## ferroelectric orthorhombic (Pca2_1) Hf₀.₅Zr₀.₅O₂(001) sandwiched between short-circuited Si-terminated CoSi₂(001) electrodes, 6 cation planes thick, ordered alloy, fluorite-type CoSi2 strained to fit the film, abrupt single-domain model, polarization counted from cubic fluorite, at the interface that the polarization points away from
r2SCAN+rVV10 results
remark: not checked against measurements; the electrode is strained by up to 5.1%
areal density of Hf(film)–Si(electrode) contacts: 11.4 per nm²
d_min(Hf_film–Si_electrode): 3.21 angstrom
average Hf(film)–Si(electrode) bond length: 3.32 angstrom